First-principles data

According to optB88-vdW on rev-vdW-DF2 geometries, an ordered monolayer of the carboxylic acid C11H5F17O2 (R-COOH → RCOO* + H*, R = 1H,1H,2H,2H-perfluorodecyl, H* on a surface anion) on bare β-Ga2O3(010) (remark: this kind of calculation missed its lab check) has a grafting density σ with the lower energy per molecule (tested at 1.46 and 2.91) of 1.46 molecules/nm².
At the optB88-vdW on rev-vdW-DF2 geometries level, an ordered monolayer of the phosphonic acid C12H27O3P (R-PO(OH)2 → RPO3H* + ½ H2, R = dodecyl) on clean NiAl(110) surface (remark: this kind of calculation missed its lab check) shows a grafting density σ with the lower energy per molecule (tested at 3.46 and 4.33) of 4.33 molecules/nm².
According to optB88-vdW on rev-vdW-DF2 geometries, an ordered monolayer of the sulfonic acid C8H18O3S (R-SO3H → RSO3* + H*, R = octyl, H* on a surface anion) on bare tetragonal SrTiO3(001), TiO2-ended (remark: this kind of calculation missed its lab check) has a most favourable monolayer density in terms of energy per molecule (of 2.2, 3.3 and 4.95) of 3.30 molecules/nm².